DFT results

Calculations on Ca2Zn2As3 [C2/m] with r2SCAN yield an electron density of states mass of 0.57 m_e, an effective density of conduction states at 300 K of 1.1e+19 per cm³, a distance to the next conduction band of 0.33 eV, a hole mass of 0.38 m_e, a hole density of states mass of 0.97 m_e and an effective density of valence states at 300 K of 2.4e+19 per cm³.
Calculations on NdCrAsO [P4/nmm] with r2SCAN yield a field gradient Vzz (Cr) of 1.70 ×10²¹ V/m², a field gradient's asymmetry (Cr) of 0.00, a quadrupole coupling size (Cr) of 6.17 MHz, a highest NQR line (Cr) of 3.09 MHz, a field gradient Vzz (As) of -1.96 ×10²¹ V/m² and a field gradient's asymmetry (As) of 0.00.